[r2SCAN molecular dynamics] bare monoclinic HfO2(-111) slab, one impact of a neutral 50 eV Ar atom, polar angle 55° from the surface normal, flight line 1.49 Å from O 0.6 Å down from the top and 0.70 Å from Hf 0.9 Å down from the top, slab temperature 0 K, depth = distance below the highest host atom, negative if above (remark: one trajectory, not a mean): increase in potential energy at t = 25.9 fs = 0.18 eV, increase in potential energy at t = 30.1 fs = 1.05 eV, increase in potential energy at t = 43.5 fs = 8.64 eV, increase in potential energy at t = 48.8 fs = 26.49 eV, increase in potential energy at t = 55.7 fs = 16.43 eV, increase in potential energy at t = 84.2 fs = 18.03 eV
[r2SCAN with HSE06 band edges] InAl3As4 [P-43m], Pd_In, ordered alloy, elemental reference states for all atomic chemical potentials (remark: not checked against measurements): formation energy for EF in the middle of the band gap = 2.01 eV, thermodynamically stable charge state at EF = E_VBM + Eg/2 = -1 e
[BEEF-vdW on rev-vdW-DF2 geometries] clean Cu(110), ordered monolayer of the thiol C6H6S (R-SH → RS* + ½ H2, R = phenyl), areal density 3.72 nm⁻², 1-molecule supercell (remark: this kind of calculation missed its lab check; without the metal adatoms that real thiolates bind; such changes were mostly too negative; a thicker slab binds a little more weakly): coating-induced work function change = -0.43 eV
[RPBE//rev-vdW-DF2] CHCHCHCHC adsorbed on Al/Cu-terminated η2-CuAl(001) (axes b < c < a) (remark: the same calculation in rev-vdW-DF2 missed its lab check): formation energy with CH4(g) and H2(g) as reference states = 7.37 eV
[ωB97M-V//r2SCAN+rVV10] ZnF2(110) slab, reaction Zn(OiPr)* + F* + iPrOH(g) → Zn(OiPr)2* + HF(g) at a top Zn atom (originally bonded to 5 F), simulation cell with a 1.65 nm² cross-section parallel to the surface (remark: not checked against measurements; a state may be metastable): ΔE_uptake of the ligand = 0.48 eV
[DFT (r2SCAN)] dimolybdenum nitride [I41/amd], Ge_N: Bader charge on Ge = -0.81 e, magnetic moment on the Ge atom = 0 Bohr magnetons, relaxation volume = 15.9 Å³, minimum Ge-Mo distance = 2.37 Å, minimum Ge-N distance = 2.99 Å
[PBEsol on HSE06 geometries] magnesia, Sc_Mg, charge 0, spin 1/2, about D4h symmetry, nucleus: O with 6 Mg at 2.10 to 2.11 Å, 3.64 Å from the atom with the most spin, mean of 8 alike (remark: not a gapped ground state in this method): Fermi contact hyperfine coupling a_iso of ¹⁷O = -17.1 MHz, axial component of the ¹⁷O hyperfine tensor, (A∥ − A_iso)/2 = -0.12 MHz, ¹⁷O quadrupolar coupling constant CQ = 0.10 MHz, spin-up minus spin-down electron count in the atom's Voronoi cell = 0.004 electrons
[LAK on r2SCAN geometries] amorphous In-Ga-O with In:Ga = 2:1, O atom (bonded to 4 In at 2.07 to 2.42 Å), sample 5, generated by quenching, no defect introduced (remark: such values missed their lab check; a learned potential made the glass): ¹⁷O quadrupolar coupling constant C_Q = -3.27 MHz
[DFT-PBEsol] clean Mo(110), band of the wag of CH2 bonded to C and three Mo (one mode per cell) at the reacting site before the step Et* → CH2=CH2* + H* (earlier: Et is adsorbed alone), cell covering 1.1 square nanometres (remark: not checked against measurements): IIR per cell (E ⊥ surface) = 1.0 km/mol
[DFT (LDA)] polar orthorhombic (Pca21) Hf0.5Zr0.5O2 with Ta on 12.5% of the cation sites and N on 6.25% of the anion sites, stress-free, one quasi-random Hf14Zr14Ta4O60N4 cell (remark: not checked against measurements): Hill bulk modulus, BH = 239 GPa, arithmetic mean of the Voigt and Reuss shear moduli = 117 GPa
[PBE0-D3(BJ)/SMD//B3LYP-D4] HF2⁻-induced splitting of the Si–N bond of the water-solvated silicon nitride cluster SiF3-N(SiH3)2, 2 additional explicit water molecules, 1 M etchant, associative mechanism (remark: this method missed its lab check; ωB97M-V's Si-N barriers are far below those from measured etch rates): largest free energy barrier at 25 °C measured from the reactants or any preceding minimum = 44.5 kJ/mol, decadic logarithm of the Eyring–Polanyi rate per bond in s⁻¹ at 25 °C with etchant at 1 mol dm⁻³ = 5.0
[rev-vdW-DF2] the reaction 3 Pt(s) + Zn(C2H5)2(g) → Pt3Zn(s) + 3/2 C(s) + 5/2 CH4(g) (remark: this method missed its lab check, putting depositions too far uphill): E_elec(products) − E_elec(reactants) = -3.53 eV, Gibbs free energy of reaction at 200 °C and 1 bar partial pressure of each gas = -4.30 eV, Gibbs free energy of reaction at 300 °C and 1 bar partial pressure of each gas = -4.43 eV, Gibbs free energy of reaction at 400 °C and 1 bar partial pressure of each gas = -4.57 eV
[HSE06 ΔSCF on r2SCAN+rVV10 geometries] fluorinated anatase TiO2(101) bearing F at 5.2 terminal and 5.2 bridging sites per nm², Mo atom (in Cl2MoO2; bonded to 2 O and 2 Cl, and to 2 F of the surface) of reacted MoO2Cl2 (turned into Cl2FMoO2 (with F from the slab, on F and Ti)), adsorbate coverage of 0.86 per nm² (remark: its lab check passed, but had no case like this; its calibration, in a metal, may not carry over; other products may be lower; less sure, as electrons probably drifted into a level that the hole pulls down; functionals disagree widely; less sure for a transition metal in a compound): Mo 3d5/2 BE (vs. E_vac of the adsorbate-free surface, one-point calibration to experiment) = 240.86 eV
[DD-r2SCAN + one-dimensional multiphonon theory with HSE06 coupling] zinc(II) selenide, Se_Zn, total spin moment of 0 μB in the 0 charge state and 1 μB in the -1 charge state (remark: a lower electronic state was found; one vibration describes it poorly; such values missed their lab check badly, and real capture can be far faster): direct MPE electron capture cross section at 300 K (initial charge 0) = 4.5e-15 cm²
[rev-vdW-DF2//r2SCAN+rVV10] bare ZrN(100), etch step CHF3(g) → CHF2 (on 2 Zr) + F (on 1 Zr) (CHF3 breaking its C-F bond), 1.36 nm² cell (remark: not checked against measurements; its electronic state is in doubt): adsorption energy before reaction (negative if bound) = -0.34 eV, reaction energy with the separated reactants as the zero of energy = -2.93 eV
[r2SCAN ΔSCF on r2SCAN+rVV10 geometries] a-SiO2 with OH coverage of 4.1 nm⁻², Ta atom (in C6H18N3Ta; bonded to 3 N, and to 2 O of the surface) of the adsorbed product of the step O-H* + O-Ta(NMe2)4* → (O)2Ta(NMe2)3* + HNMe2 (earlier: Ta(NMe2)5 binds at O-H and loses NMe2 as HNMe2), adsorbate coverage of 0.69 per nm² (remark: not checked against measurements; one small patch, and a learned potential made the glass; the surface is metastable, as it has a lower form; the product may have lower forms; less sure for a transition metal in a compound): core-level shift ΔEB of Ta 4f7/2 referenced to Ta bonded to 5 N in isolated PDMAT molecules = 1.19 eV, initial-state part of the Ta 4f7/2 shift (relative to Ta bonded to 5 N in gaseous Ta(NMe2)5) = 1.54 eV, final-state (screening) part of the Ta 4f7/2 shift (relative to Ta bonded to 5 N in gaseous Ta(NMe2)5) = -0.35 eV